Computed values

Eu2ZnSn3 (P63/mmc) by r²SCAN (remark: the magnetic order is undecided) → site magnetic moment (max.) 6.90 μB, magnetisation μ_0M 0.00 T, spin polarization ratio at the Fermi energy (absolute value) 0.00 %, energy change from FM to the most stable non-FM ordering -2 meV per magnetic atom
beta-Na₂U₂O₇ by r²SCAN → shear modulus 39 GPa, Young's modulus (Y) 98 GPa
La₃Te₂S (P-3m1) by r²SCAN → theoretical density 6.26 g cm⁻³, energy relative to competing phases 23 meV per atom, crystal binding energy relative to isolated atoms 5.22 eV per atom, DOS(E_F) 0.68 per eV per atom
rhombohedral BaTiO3 (R3m), (11-20) surface by r²SCAN → γ_surf 1.16 J/m²
(001) LaGe surface (Pnma) by r2SCAN+rVV10 → γ_surf 0.96 J/m²
Zr₅BN₄ (I4/m) by r²SCAN → heat of formation -1.72 eV per atom
(112) HfZnAl surface (Imma) by r²SCAN → WF 4.26 eV
KNaSe (P4/nmm), elements: metals by r2SCAN+rVV10 → lowest antisite pair formation energy 0.90 eV
half-Heusler TiPdSb, ISPIN = 1 by r2SCAN+rVV10 → heat of formation -0.53 eV per atom
YCoPO (P4/nmm) by r²SCAN (remark: the magnetic order is undecided) → total magnetic moment per atom 0.14 μ_B/atom
BaCa₇Ta₁₂O₃₈ (R3) by r²SCAN → shear modulus 38 GPa, Young's modulus (Y) 101 GPa
Ag₂HgGeSeS₃ (Pc) by HSE → computed electronic band gap 1.44 eV
CdCN₂ (R-3m) by r²SCAN → computed electronic band gap 2.79 eV
1T-ZrS₂, Lu replacing Zr by the study of a defect (r2SCAN+rVV10, against HSE06's band edges) → E_f(defect) at E_F = (E_V + E_C)/2 for the most favorable chemical potentials 0.62 eV
Ti₆AuZn (Pm-3) by r2SCAN+rVV10 → bulk modulus 133 GPa
(112) Nd₂Cu₃Ga₅ surface (P-4m2) by the study of adsorption in HSE06 (starting from r2SCAN's structures) → HSE06 adsorption energy of S -1.715 eV
Ag₃Sb₄Te₈ (P2/m) by r2SCAN+rVV10 → theoretical density 6.41 g cm⁻³, energy relative to competing phases 218 meV per atom, crystal binding energy relative to isolated atoms 2.61 eV per atom, DOS(E_F) 0.28 per eV per atom
AgZnInTe3 (C2221), (201) surface by r2SCAN+rVV10 → γ_surf 0.46 J/m²
TbCuW2O8 (P-1), interstitial H by r2SCAN, against HSE06's band edges (remark: 4f levels left out) → donor ionization energy 0.73 eV, deepest defect energy level (above the VBM or below the CBM, whichever is closer) 0.73 eV, H⁺ interstitial formation energy at the top of the valence band (chemical potential from H₂ gas) -0.53 eV
LiBa4Bi3O11 (Amm2) by r²SCAN → theoretical density 6.93 g cm⁻³, energy relative to competing phases 61 meV per atom, crystal binding energy relative to isolated atoms 4.52 eV per atom
NiSO₄ (Cmcm) by HSE → computed E_g (direct) 5.32 eV
Hf₃ZrN₄ (Cmmm) by r²SCAN → shear modulus 165 GPa, Young's modulus (Y) 413 GPa
thoreaulite (SnTa₂O₆) by HSE06 (on a learned potential's structures, which DFT didn't relax again where its forces were small, with any size correction from that potential's own relaxations, and in HSE06's lattice) → lowest barrier to long-range interstitial Cu migration with the HSE06 hybrid functional 0.426 eV
Sr₂Mg(BO₃)₂ (C2/m) by an estimate of Ce³⁺'s light (r2SCAN+U ΔSCF and a learned potential's force constants) → estimated Stokes shift for trivalent cerium 0.69 eV, estimated PL linewidth of each Ce(III) doublet component at T = 300 K 333 meV